Calculated properties

H-covered 2×2 InP(001) surface, neutral Se atom on P's site, one H adsorbed on each dimer, 1.39 nm² slab cell / rev-vdW-DF2//r²SCAN+rVV10 (remark: r2SCAN+rVV10 missed its lab check; the dopant has lost some of that site's bonds) / segregation energy from the ninth atomic layer to the top atomic layer (a threefold site next to one anion) (negative if favourable): -0.25 eV